Calculated properties

Within r2SCAN, fluorite CoSi2 Σ11 (113)[1-10] STGB containing C substituted for Si (solute concentration per unit boundary area: 2.13 nm⁻²) is found to have a d_min(C-Si) of 1.89 Å, a d_min(C-Co) of 2.12 Å and a solute-induced expansion normal to the boundary (relative to the clean boundary) of -0.13 Å.